## H/Si(111) surface, H-covered everywhere but the reaction site, reaction BH3(g) → BH2* + H* (dissociative adsorption) at two neighbouring top atoms (bare Si and bare Si), 1.15 nm² slab cell
r²SCAN+rVV10 results
length of the newly formed B-Si bond in the product: 1.97 Å
length of the newly formed H-Si bond in the product: 1.49 Å